Y3IrO [R-3c] / SevenNet-0 (machine-learned potential) / heat of formation: -1.47 eV per atom
HfMnC [P6̄2m], under biaxial strain of -1.6% in the (0001) plane / LDA / electronic DOS in a window of about ±0.2 eV centered on the Fermi energy: 0.621 states/eV per atom
Pb₅S₂SeTe₂ [I4mm], under biaxial strain of +3% in the (110) plane / PBEsol / energy relative to the unstrained structure: 14.36 meV atom⁻¹ / ⟨σ∥⟩ (tension positive): 2.393 GPa
Al₇P₆Sb [Cm] / PBEsol / direction-averaged hole mass mh (harmonic mean): 0.345 m_0
Pd₂Zn₃ [P3̄m1], under biaxial strain of +2% in the (0001) plane / LDA (VWN) / electronic DOS in a window of about ±0.2 eV centered on the Fermi energy: 0.364 states/eV per atom
ZrSe5 [Cmcm] / LDA / computed bandgap: 0.00 eV
Hf₄TaSe₅Te₅ [P3m1] / r2SCAN+rVV10 / lattice parameter a: 3.808 Å / lattice constant c: 32.68 Å / theoretical density: 7.801 g cm⁻³ / mean nearest-neighbour (NN) spacing: 2.723 Å
CaPdSb [P6₃/mmc] / PBEsol+SOC / electronic DOS in a window of about ±0.2 eV centered on the Fermi energy: 0.867 states/eV per atom
V₂Ru₄ZnSi [P4/nmm], ε_biax = +4.5% in the (100) plane, all other strains zero / r2SCAN / electronic DOS in a window of about ±0.4 eV centered on the Fermi energy: 0.354 states/eV per atom / ⟨σ∥⟩ (tension positive): 21.14 GPa
ordered Sc₀.₅Ga₀.₅N [P3̄m1] / LDA / direction-averaged hole mass mh (harmonic mean): 0.610 m_0
GaB5P6 [P3m1] / HSE06 (remark: doubtful: it includes the strain energy of another functional's geometry) / heat of formation: -0.32 eV per atom
Rb2GeBr2I2 [I4/mmm] / AM05 / average electron effective mass: 0.18 m_0
MgC4O4 [I41/amd] / HSE06 / computed minimum direct band gap: 5.335 eV
Cd₃Se₂S [Pm] / r2SCAN / average volume per atom: 27.7 Å3/atom
Sr₂CuZn₂Sb₃ [P6₃/mmc], at 1 gigapascals / r2SCAN / lattice parameter a: 4.496 Å / lattice constant c: 24.08 Å / theoretical density: 5.789 g cm⁻³ / mean nearest-neighbour (NN) spacing: 2.826 Å / minimum first-shell distance around Zn: 2.696 Å / longest Zn bond length in the first coordination shell: 2.773 Å
Li₂RaGeSe₄ [I4̄2m] / r2SCAN / direction-averaged hole mass mh (harmonic mean): 0.853 m_0
V₃Ru₂ [P4/mmm], under biaxial strain of -1% in the (110) plane / MVS / electronic DOS in a window of about ±0.2 eV centered on the Fermi energy: 1.072 states/eV per atom
Pu₂O₂Te [P3̄m1] / PBEsol / theoretical density: 11.31 g cm⁻³ / mean nearest-neighbour (NN) spacing: 2.454 Å / lattice parameter a: 3.899 Å / lattice constant c: 7.223 Å / mean Te-site bond distance (CN = 6): 3.140 Å
Ti₂CoMg [F4̄3m], in the unit cell of Mn₂CoMg / WC / electronic DOS in a window of about ±0.2 eV centered on the Fermi energy: 1.069 states/eV per atom / mean Fermi velocity ⟨vF⟩: 2.005 10⁵ m/s / spin polarization near EF: 72.47 % / largest atomic spin magnetic moment: 0.700 Bohr magnetons
Cu₂CdHfSe₄ [I4̄2m], +1% strain along [001], no Poisson relaxation / DD-RSH-CAM / computed minimum direct band gap: 2.453 eV
PbGe₃Si₁₄C₂ [Pm], ε_biax = +2% in the (100) plane, all other strains zero / N12 / energy relative to the unstrained structure: 10.60 meV atom⁻¹ / ⟨σ∥⟩ (tension positive): 4.463 GPa
ZnCl₂, 2D sheet, biaxial in-plane strain ε = +1.5% / r2SCAN / electron affinity: 3.00 eV
TiNbPd₄ [C2/m], in the unit cell of TiVPd₄ / PBEsol / electronic DOS in a window of about ±0.2 eV centered on the Fermi energy: 0.719 states/eV per atom / arithmetic mean of the Voigt and Reuss shear moduli: 85.41 GPa / VRH-averaged elastic modulus E: 230.8 GPa / isotropic Poisson ratio (VRH): 0.351 / longitudinal acoustic velocity (polycrystalline average): 5.821 km/s / transverse sound velocity vt of the polycrystalline aggregate: 2.789 km/s
Co4PtNi [P-6m2] / HSEsol / average volume per atom: 12.2 Å3/atom